When the initial uptake of HfCl4 after the inhibitor trimethoxy(propyl)silane (100 Pa; a full layer wherever it stays) on clean Pt(111) vs. amorphous SiO2 with 4.1 OH/nm² (precursor at 10 Pa) is calculated with transition-state theory on rev-vdW-DF2//r2SCAN+rVV10 (no better than guessing on published processes) (remark: this method missed its lab check on sticking probabilities; first steps on ideal surfaces, not a film's selectivity; one patch of a glass that a learned potential made; the limits are for a further step that takes 1 s or no time; the slab has a lower form; this approach missed its lab check on selectivity; uptake on Pt(111) is rough), the lower limit of log10 of the uptake-rate ratio Pt(111)/SiO2 at 150 °C is -7.4, the lower limit of log10 of the uptake-rate ratio Pt(111)/SiO2 at 250 °C is -2.8, the lower limit of log10 of the uptake-rate ratio Pt(111)/SiO2 at 350 °C is -4.3, the upper limit of the log10 uptake-rate ratio Pt(111)/SiO2 at 150 °C is 0.1, the upper limit of the log10 uptake-rate ratio Pt(111)/SiO2 at 250 °C is 0.4 and the upper limit of the log10 uptake-rate ratio Pt(111)/SiO2 at 350 °C is 1.0.